Compound  Case  Theory  Remark  Result
Si(100)-(2×1), with one Cl on each dimer atom  etch step (*Si)2(*SiCl)SiCl → the surface without it + SiCl2(g) (SiCl2 leaving, with its neighbour's Cl), 1.18 nm² cell  r2SCAN+rVV10  this method missed its lab check on barriers; for the first to leave a perfect terrace  activation barrier 5.08 eV; reverse barrier (from the adsorbed products) 0.08 eV
hydroxylated α-cristobalite SiO2(101) (4.9 OH/nm², single silanols)  etch step (*O)3Si(NH2) + HCl(g) → (*O)2SiCl(NH2) + *OH (HCl breaking the Si-O back bond), 1.63 nm² cell  HSE06-D3(BJ)//r2SCAN+rVV10  r2SCAN+rVV10 missed its lab check on barriers  activation barrier (from the adsorbed state) 1.49 eV; transition-state energy (relative to the separated reactants) 1.09 eV; reverse barrier 0.09 eV; overall barrier (largest rise from any state to a later one) 1.49 eV